DFT results

crystal	method	remark	nearest-neighbor Si distance at the lowest-energy site [Å]	adatom z coordinate at its ground-state site, with the clean surface's topmost atom at z = 0 [Å]	adatom local spin magnetic moment, magnitude, by Hirshfeld analysis at the energetically most favourable site [μB]
a single Rh adatom on Si(111), with one H on each top Si atom	r²SCAN+rVV10	it lies within the top layers, so is no ordinary adatom; may depend on the cell and k-mesh	2.34	-1.41	0.13